Calculated properties

- LaCo2BSi [I4mm]: SOGGA calculated Eg 0.00 eV
- Al4O4I3Br [Cm]: DFT-LDA calculated Eg 1.57 eV
- BeCdSi2As4 [I-4]: HSE calculated Eg 1.83 eV
- ZrMgSi [P-6m2], on the lattice of ZrZnSi: r²SCAN calculated Eg 0.00 eV
- Y2ZrInN [P4/mmm]: HSE12s calculated Eg 0.00 eV
- ZrPd3 [Pm-3m], on the lattice of TiPd3: optB86b-vdW calculated Eg 0.00 eV
- vacancy-ordered double perovskite cesium hexabromostannate(IV) [Fm-3m]: N12 calculated Eg 1.63 eV
- Ta2Pt3 [I4/mmm]: SCAN+rVV10 calculated Eg 0.00 eV
- La3As2S [Immm]: HISS calculated Eg 0.00 eV
- Ba2ScVO6 [Fm-3m]: DSH calculated Eg 3.45 eV
- LiBeN [P21/c]: DD-RSH-CAM calculated Eg 4.81 eV
- Sr3AsBr3 [Pm-3m]: DD-r2SCANH calculated Eg 3.11 eV
- scandium monoselenide (ScSe) [P63/mmc]: DFT-LDA calculated Eg 0.00 eV
- In2Ga2SSe3 [Pm], -3% biaxial strain in the (001) plane: HSE06+D3(BJ) calculated Eg 1.91 eV
- SrZn2Al2 [I4/mmm], on the lattice of LaZn2Al2: GGA-PBEsol calculated Eg 0.00 eV
- InSe2 [C2/m]: r2SCAN+D3(BJ) calculated Eg 0.52 eV